Calculated properties

compound & space group & case & functional & remark & result \\
\hline
α-gallium mononitride & - & Co atom occupying a Ga lattice site, q = +1, S = 5/2, approximately C_3v symmetry & r2SCAN on HSE06 geometries & - & sum of Co atomic spin populations 3.04 electrons; sum of Ga atomic spin populations 0.14 electrons; sum of N atomic spin populations 1.82 electrons \\
cubic yttrium sesquioxide & Ia-3 & Co atom occupying an Y lattice site, Q = +2, S = 3, Y site, CN 6, avg. d(Y–O) = 2.28 Å, ~C1 & r2SCAN on HSE06 geometries & a lower, rearranged state exists & sum of Co atomic spin populations 3.20 electrons; sum of O atomic spin populations 2.78 electrons; sum of Y atomic spin populations 0.01 electrons \\
zinc-blende Si0.5Ge0.5 & - & Co interstitial, ordered alloy, q = +1, S = 1, approximately Td symmetry & HSE06 hybrid DFT & - & sum of Co atomic spin populations 1.85 electrons; sum of Ge atomic spin populations -0.03 electrons; sum of Si atomic spin populations 0.18 electrons \\